Calculated properties

LDA predicts that In3AlGa2Se6 (Cm) has an electron effective mass of 0.19 m_e. r²SCAN+rVV10 gives a sheet of MoNbSe₄ (Cm) (2 layers) a work function of 5.7 eV. optB88-vdW gives a Fe substitutional on Ge (Fe(Ge)) in argutite (germanium(IV) oxide) (1 in 8) (remark: doubtful: it includes the strain energy of another functional's geometry) a substitution energy of 1.3 eV. r²SCAN gives Mg2Cd2S2TeSe (Pm) (remark: doubtful: it includes the strain energy of another functional's geometry) an energy of mixing from Cd4S2TeSe and Mg4S2TeSe in the Pm structure of 0.577 meV/atom.